r2SCAN+rVV10 gives Ni(111) with adsorbed NH₂ and no other surface species or termination layer (coverage 1.20 × 10¹⁴ cm⁻², molecular state) an E_def(surface) of 0.13 eV, a distortion energy of the adsorbate, E_dist,ads of 0.02 eV, an interaction energy of the strained adsorbate and surface in the distortion/interaction analysis of -3.12 eV, a ΔEc,nl on adsorption (nonlocal dispersion term) of -0.16 eV, a ΔZPVE upon adsorption of 0.18 eV and a largest harmonic wavenumber of the adsorbed species of 3500 cm^-1.
rev-vdW-DF2 on r2SCAN+rVV10 geometries gives the reaction Si-O + H2O → Si-OH + H-O of one molecule with one Si-O bond in amorphous phase of HfSiO₄ (at the bond with the lowest-energy activated complex found) (remark: barely checked against measurements; a learned potential made the glass; probably about 0.2 eV too low, to judge by coupled cluster on molecules; the search is unsure in glasses with a metal; the attacked bond doesn't fully break; includes the molecule's move from another atom, where it may react more easily) a transition-state energy above the molecule's lowest state beside the bond of 1.37 eV.
LAK on r2SCAN geometries predicts that a Zn atom (neighbours O at 1.98, 1.98, 1.99 and 2.06 Å; nearest metal Zn at 2.86 Å; 1.88 Å from the defect) at an O vacancy (charge +1; the missing O was bonded to 2 Ga and 2 Zn; nearest metals Ga at 1.8 Å, Zn at 1.9 Å, Ga at 2.4 Å, Zn at 2.4 Å and Ga at 3.5 Å) in amorphous 1:3:6 indium-gallium-zinc oxide (remark: not checked against measurements; a learned potential made the glass; the isotropic part lacks core polarization; this form is never the stable one in HSE06) has a zinc-67 isotropic hyperfine constant of 2.3 MHz, a ⁶⁷Zn hyperfine principal value (smallest in magnitude) of -0.7 MHz, a zinc-67 principal hyperfine parameter A of intermediate magnitude of 2.1 MHz and a ⁶⁷Zn hyperfine principal value (largest in magnitude) of 5.4 MHz.
HSE06 hybrid DFT gives Mo on Ga's site in α-Ga2O3 (space group R-3c) (charge +3) an on-site force constant of Mo along the softest direction of 36.0 eV/Å², an on-site IFC of Mo (intermediate axis) of 45.1 eV/Å² and an on-site spring constant k_max of molybdenum in the direction of greatest stiffness of 45.1 eV/Å².
HSE06 on r2SCAN geometries gives an In atom (bonded to 6 O; 2.90 Å from the defect) at interstitial H (charge +1; as a hydroxyl; nearest metals Zn at 2.2 Å, Ga at 2.5 Å, In at 2.6 Å, In at 2.9 Å and In at 2.9 Å) in amorphous In-Ga-Zn oxide (In:Ga:Zn = 3:1:2) (remark: such values missed their lab check, which had only other elements; a learned potential made the glass) a ¹¹⁵In quadrupolar coupling constant C_Q of -293 MHz.
transition-state theory on rev-vdW-DF2//r2SCAN+rVV10 gives the reaction MoCl5 → MoCl5* (between the inhibitors) at a full inhibitor layer of 1-octanethiol (bound by OctSH → C8H17S* + ½ H2; 5.9 per nm²), less one molecule per cell, on clean Mo(110) surface (1.54 nm² supercell, gas pressure 10 Pa) (remark: not checked against measurements; each molecule is taken to wait as the bound ion; from a constrained structure, not a true saddle; its electronic state is in doubt; the adsorbed precursor is ionized, so this holds only at about one per cell; the inhibitors move aside, over an unknown barrier; the reference layer relaxed to a lower form; the top may be a constrained point on the way into the layer; with estimated vibrations) a log10 of the site-normalized net reaction rate in s⁻¹ at 250 °C, with competing channels neglected of -2.0, a log10 of the site-normalized net reaction rate in s⁻¹ at 400 °C, with competing channels neglected of -1.8 and a log10 of the site-normalized net reaction rate in s⁻¹ at 550 °C, with competing channels neglected of -1.6.
ωB97X-D3(BJ) predicts that the TS of the silylation SiH₂Cl₂(g) + Si₂H₆(g) → SiH₃SiHCl₂(g) + SiH₄(g) (reaction path with spin multiplicity 1) has a forming Si–H bond length of 1.74 Å and a MBO(Si···H) for the bond being formed of 0.36.
RPBE//r2SCAN+rVV10 predicts that the reaction Sn* + 4 F* + 2 HNMe2(g) → Sn vacancy + SnF2(NMe2)2(g) + 2 HF(g) at a top Sn atom (originally bonded to 6 F) on SnF₄(001) (1.65 nm^2 surface supercell) (remark: r2SCAN+rVV10 missed its lab check on which materials etch) has a ΔE_rxn per atom removed (overall reaction) of 2.49 eV.